DFT results

compound; case; functional; remark; initial-state gallium 1s core-electron binding energy minus its mean value in the film without defects [eV]; initial-state Ga 1s core-level binding energy shift relative to the same atom in the defect-free structure [eV]
amorphous In-Ga-Zn oxide (In:Ga:Zn = 3:2:1); "Ga atom (bonded to 4 O; 3.42 Å from the defect) at an O vacancy holding one H (charge +1; as H on metal; the missing O was bonded to 1 In, 2 Ga and 1 Zn; nearest metals Ga at 1.8 Å, In at 2.0 Å, Ga at 2.6 Å, Zn at 3.1 Å and Ga at 3.2 Å)"; r²SCAN; "not checked against measurements; a learned potential made the glass; without the cell's charged background, about 0.2 eV higher per unit of positive charge; with the core hole its sign may differ"; -0.01; 0.08
non-crystalline In-Ga oxide of metal composition In:Ga = 1:2; "Ga atom (bonded to 4 O; 2.38 Å from the defect) at interstitial H (charge -1; as a hydroxyl; nearest metals Ga at 2.4 Å, Ga at 2.5 Å, Ga at 2.8 Å, In at 2.9 Å and In at 3.2 Å)"; r²SCAN; "not checked against measurements; a learned potential made the glass; metals trap two of the electrons, and in HSE06 such forms are almost never as stable as charge +1; includes a lasting rearrangement of the glass; without the cell's charged background, about 0.2 eV higher per unit of positive charge; with the core hole its sign may differ"; -0.26; -0.11
amorphous oxide with a metal composition of In:Ga:Zn = 1:2:1; "Ga atom (bonded to 5 O; 3.27 Å from the defect) at an O vacancy holding one H (charge -1; as H on metal; the missing O was bonded to 2 In, 1 Ga and 1 Zn; nearest metals Zn at 1.9 Å, In at 2.3 Å, In at 2.3 Å, Ga at 2.5 Å and In at 3.4 Å)"; r²SCAN; "not checked against measurements; a learned potential made the glass; it may ionize in a larger cell; metals trap two of the electrons, and in HSE06 such forms are almost never as stable as charge +1; without the cell's charged background, about 0.2 eV higher per unit of positive charge; with the core hole its sign may differ"; -0.23; -0.09
non-crystalline In-Ga oxide of metal composition In:Ga = 1:5; "Ga atom (bonded to 5 O; 2.40 Å from the defect) at an O vacancy holding two H (charge +2; as one H on metal and a hydroxyl; the missing O was bonded to 3 Ga; nearest metals Ga at 1.9 Å, Ga at 1.9 Å, Ga at 3.1 Å, Ga at 3.8 Å and Ga at 3.9 Å)"; r²SCAN; "not checked against measurements; a learned potential made the glass; without the cell's charged background, about 0.2 eV higher per unit of positive charge; with the core hole its sign may differ"; 0.50; 0.52
amorphous Ga-Zn oxide (Ga:Zn = 1:1); "Ga atom (bonded to 5 O; 3.01 Å from the defect) at interstitial H (charge -1; as a hydroxyl; nearest metals Zn at 2.5 Å, Ga at 2.6 Å, Ga at 2.6 Å, Zn at 2.7 Å and Zn at 2.9 Å)"; r²SCAN; "not checked against measurements; a learned potential made the glass; metals trap two of the electrons; without the cell's charged background, about 0.2 eV higher per unit of positive charge; with the core hole its sign may differ"; 0.09; 0.04
amorphous Ga2O3; "Ga atom (bonded to 5 O; 2.42 Å from the defect) at an O vacancy holding two H (charge +2; as one H on metal and a hydroxyl; the missing O was bonded to 3 Ga; nearest metals Ga at 1.7 Å, Ga at 2.1 Å, Ga at 2.9 Å, Ga at 3.3 Å and Ga at 3.4 Å)"; r²SCAN; "not checked against measurements; a learned potential made the glass; without the cell's charged background, about 0.2 eV higher per unit of positive charge; with the core hole its sign may differ"; -0.16; 0.53
amorphous oxide with a metal composition of In:Ga:Zn = 2:3:1; "Ga atom (bonded to 5 O; to 4 O without the defect; 2.47 Å from the defect) at interstitial H (charge +1; as a hydroxyl; nearest metals Ga at 2.4 Å, Ga at 2.5 Å, Ga at 2.9 Å, Ga at 2.9 Å and In at 3.4 Å)"; r²SCAN; "not checked against measurements; a learned potential made the glass; without the cell's charged background, about 0.2 eV higher per unit of positive charge; with the core hole its sign may differ"; 0.07; -0.18